{"compound": "tetragonal Ga₂Ba₃O₆", "space_group": "I4/mmm", "system": "under 10 GPa pressure", "method": "hybrid DFT (HSE06)", "computed Eg [eV]": 2.73}
{"compound": "rhombohedral CuLuO₂", "space_group": "R3̄m", "method": "DFT (PBEsol)", "conduction-band effective mass [m_0]": 0.65}
{"compound": "tetragonal AlPrBaO₄", "space_group": "I4mm", "method": "ωB97X", "volume per atom [Å^3/atom]": 13.6}
{"compound": "tetragonal Zn₂MgO₃", "space_group": "I4̄m2", "method": "DFT (PBEsol)", "remark": "without LO-TO splitting", "highest Γ-point phonon frequency [cm^-1]": 579}